First-principles data

| Crystal | Space group | Functional | Result |
|---|---|---|---|
| CN5S5O3F | P-1 | r²SCAN+rVV10 | ΔHf -0.2 eV per atom |
| AgC2N2H4S | P-1 | r²SCAN+rVV10 | me* 1.10 m0 |
| ScZrAu | Pnma | r2SCAN | interband imaginary permittivity ε″ at 3 eV 14; interband imaginary permittivity ε″ at 5 eV 4.6 |
| Y2Cu(SO4)2(TeO3)2 | P-1 | r2SCAN | Cu-site μ_spin magnitude (incl. SOC) 0.69 μB |
| HoK3Si2O7 | P63/mcm, no. 193 | r2SCAN | stiffness coefficient c11 169 GPa; stiffness coefficient c12 67.0 GPa; stiffness coefficient c13 58.2 GPa; stiffness coefficient c33 178 GPa; stiffness coefficient c44 49.6 GPa |
| SnNp2Rb2Se6 | C2/m, no. 12 | r²SCAN+rVV10 | Np-site μ_spin magnitude (incl. SOC) 2.90 μB |
| RuK3Cl2F6 | P-3m1, no. 164 | r2SCAN | energy offset ΔE to the next same-spin valence band 0.00 eV |
| AgSrP2O7 | P21/c, no. 14 | r2SCAN | electron effective mass along a direction 3° from [100] 34 m0 |